Simulation summary

DFT-r2SCAN gives MgPdTe (space group F4̄3m) an average Mg Bader charge of 1.63 e, an average Pd Bader charge of -0.99 e and an average Te Bader charge of -0.64 e.
DFT-r2SCAN gives Ca₂HfTiO₆ (space group P2₁/c) an average electron effective mass of 1.30 m0.
DFT-r2SCAN gives Co₆Si₂B (space group P6̄2m) a free-carrier plasma frequency of 2.17 eV, a square root of the mean-square Fermi velocity of 1.91 ×10⁵ m/s, a resistivity–mean free path product (ρλ) of 21.6 ×10⁻¹⁶ Ω m², a smallest principal plasma frequency of 0.81 eV, a max. plasma freq. of 3.58 eV and a resistivity scaling figure of merit ρλ for the best axis of 8.31 ×10⁻¹⁶ Ω m².
DFT-r2SCAN gives kieserite (MgSO₄·H₂O) an average Mg Bader charge of 1.79 e, an average H Bader charge of 0.65 e, an average S Bader charge of 4.13 e and an average O Bader charge of -1.44 e.
DFT-r2SCAN predicts that RbK₃(NO₃)₄ (space group R32) has a volume of 17.9 Å3/atom.
r2SCAN+U gives Fe₃Al₂Si₃O₁₂ (space group Cc) a C46 of 0.1 GPa.
r2SCAN+U predicts that Li₄FeVTe₂O₁₂ (space group P1) has an electron DOS effective mass of 4.0 m0, an effective density of states at the conduction band edge at 300 K of 2e+20 per cm³, a separation between the lowest conduction band and the next one of the same spin of 0.13 eV, an effective hole mass of 7.5 m0, a mdh* of 8.2 m0 and a valence band effective density of states Nv at 300 K of 5.8e+20 per cm³.
DFT-r2SCAN gives FePd₈Al₂ (space group Immm) a computed E_gap of 0.00 eV.
DFT-r2SCAN predicts that hcp platinum has a ρλ along the worst axis of 5.66 ×10⁻¹⁶ Ω m².
DFT-r2SCAN gives CaMg₇ (space group P6̄m2) a g(EF) of 0.45 per eV per atom.
DFT-r2SCAN predicts that La2Co3Al9 (space group C2/c) has a lanthanum 5d density of states at the Fermi energy per eV per lanthanum atom of 0.70, a lanthanum 4f density of states at the Fermi energy per eV per lanthanum atom of 0.069, a cobalt 3d density of states at the Fermi energy per eV per cobalt atom of 0.87 and an aluminum 3p density of states at the Fermi energy per eV per aluminum atom of 0.26.
r2SCAN+rVV10 gives GdYH2I4 (space group P-6m2) a magnetic moment per atom of 0.00 μB per atom.
r2SCAN+U predicts that BaEr2CoO5 (space group Pnma) has a me* along c of 5.2 m0, an electron effective mass along a of 6.3 m0 and an effective mass of electrons along the crystallographic b axis of 6.4 m0.
DFT-HSE06 gives K₃NS₂O₆·H₂O (space group P1̄) a computed E_gap of 6.55 eV.
r2SCAN+U shifted to the HSE06 gap predicts that K2InMoF6 (space group Pmmn) has a na(589 nm) of 1.70, a real part of the refractive index for E ∥ b at 589 nm of 1.67 and a refractive index at 589 nm for light polarized along c of 1.61.
DFT-HSE06 gives CrSiSe2F (space group P4/mmm) a computed E_gap of 0.00 eV.